Calculated properties

crystal, system, functional, remark, "lg(k/s⁻¹) for the reaction starting from the adsorbed state, 250 °C"
clean Ru(0001) surface, "reaction [C8H10N]* + Hf(NMe2)4 → NMe2* + [C8H10N]Hf(NMe2)3* (Hf(NMe2)4 = tetrakis(dimethylamido)hafnium) at a full inhibitor layer of N,N-dimethylaniline (bound by PhNMe2 → C8H10N* + ½ H2; 1.9 per nm²), in-plane cell area 1.57 nm², pressure of the gas 10 Pa", transition-state theory on rev-vdW-DF2//r2SCAN+rVV10, "not checked against measurements; a structure isn't fully relaxed; from a constrained structure, not a true saddle; with estimated vibrations", -30.8